First-principles data

At the r²SCAN level, Y3SiN2 (No. 51) (NM calculation) shows a ρ_calc of 5.06 g/cm^3, a cohesive energy of 5.90 eV/atom and a Fermi-level density of states of 0.229 per eV per atom.
According to r²SCAN, Fe8Mn (No. 139) has a ρ_calc of 7.79 g/cm^3, a formation energy ΔEcp relative to the most competing phases of 47 meV per atom, a cohesive energy of 4.46 eV/atom and a Fermi-level density of states of 0.70 per eV per atom.
According to r²SCAN, Cu3O2 (No. 166) has a ρ_calc of 5.89 g/cm^3, a formation energy ΔEcp relative to the most competing phases of 129 meV per atom, a cohesive energy of 3.96 eV/atom and a Fermi-level density of states of 0.19 per eV per atom.
According to r²SCAN, CaGeO3 perovskite (Pnma) has a ρ_calc of 5.13 g/cm^3, a formation energy ΔEcp relative to the most competing phases of 60 meV per atom and a cohesive energy of 5.34 eV/atom. In experiments on it, the density is 5.17 g/cm³ (perovskite).
According to r²SCAN+rVV10, LaBa4O5 (No. 79) has a ρ_calc of 6.39 g/cm^3, a formation energy ΔEcp relative to the most competing phases of 17 meV per atom, a cohesive energy of 5.64 eV/atom and a Fermi-level density of states of 0.21 per eV per atom.
At the r²SCAN level, SnErLi (No. 186) shows a ρ_calc of 7.22 g/cm^3, a formation energy ΔEcp relative to the most competing phases of -70 meV per atom and a Fermi-level density of states of 0.18 per eV per atom.
According to r²SCAN, AuSr2Ge3 (No. 69) has a ρ_calc of 6.52 g/cm^3, a formation energy ΔEcp relative to the most competing phases of -34 meV per atom, a cohesive energy of 3.83 eV/atom and a Fermi-level density of states of 0.13 per eV per atom.
At the r²SCAN level, GaCo4Fe2Si (No. 166) shows a ρ_calc of 8.30 g/cm^3, a formation energy ΔEcp relative to the most competing phases of -8 meV per atom, a cohesive energy of 4.81 eV/atom and a Fermi-level density of states of 0.16 per eV per atom.
According to r²SCAN, Mn (No. 229) has a ρ_calc of 6.11 g/cm^3, a formation energy ΔEcp relative to the most competing phases of 0 meV per atom, a cohesive energy of 3.23 eV/atom and a Fermi-level density of states of 0.71 per eV per atom. In the lab, Mn (Im-3m) shows a density of 6.24 g/cm³ (δ, high-temperature phase, first solid formed on freezing). In the lab, Mn (I-43m) shows a cohesive energy of 283.3 kJ/mol (enthalpy of atomisation).
At the r²SCAN+rVV10 level, ZnMg2S3 (No. 36) shows a ρ_calc of 2.72 g/cm^3, a formation energy ΔEcp relative to the most competing phases of 42 meV per atom and a cohesive energy of 3.83 eV/atom.
According to r²SCANh, CuErSe2 (No. 156) has a ρ_calc of 7.12 g/cm^3 and a formation energy ΔEcp relative to the most competing phases of 0 meV per atom. In experiments on CuErSe2 (trigonal, P-3), the density is 7.06 g/cm³ (X-ray).
According to r²SCAN, Pd2LaGe2 (No. 139) has a ρ_calc of 8.47 g/cm^3, a formation energy ΔEcp relative to the most competing phases of -27 meV per atom, a cohesive energy of 4.86 eV/atom and a Fermi-level density of states of 0.52 per eV per atom.
According to r²SCAN, Ti2GeO6 (No. 72) has a ρ_calc of 2.83 g/cm^3, a formation energy ΔEcp relative to the most competing phases of 119 meV per atom and a cohesive energy of 6.07 eV/atom.
At the r²SCAN level, CuPdO2 (Pmna) shows a ρ_calc of 7.25 g/cm^3, a formation energy ΔEcp relative to the most competing phases of -33 meV per atom and a cohesive energy of 4.13 eV/atom.
According to r²SCAN, Sr2SiS4 (No. 11) has a ρ_calc of 3.19 g/cm^3, a formation energy ΔEcp relative to the most competing phases of -61 meV per atom and a cohesive energy of 4.69 eV/atom. Experiment gives Sr2SiS4 (P21/m) a density of 3.23 g/cm³ (monoclinic, X-ray density).
At the r²SCAN level, LaSbO4 (No. 14) shows a ρ_calc of 6.52 g/cm^3, a formation energy ΔEcp relative to the most competing phases of -43 meV per atom and a cohesive energy of 5.53 eV/atom.